Simulation summary

compound  case  theory  remark  core-level Hf 4f7/2 binding energy (from the vacuum level of the adsorbate-free surface, calibrated to one measured line) [eV]
amorphous HfO2 bearing 6.7 fluorine atoms per square nanometer  surface Hf atom (bonded to 3 O and 3 F; 2.7 Å below the adsorbate-free surface's top heavy atom) beside intact adsorbed N2H4, at a coverage of 0.84/nm²  PBEsol ΔSCF on r²SCAN+rVV10 geometries  its lab check passed, but had no case like this; one small patch, and a learned potential made the glass; the surface is metastable, as it has a lower form; its calibration, in a metal, may not carry over; a bond of the surface opens; less sure for a transition metal in a compound  22.38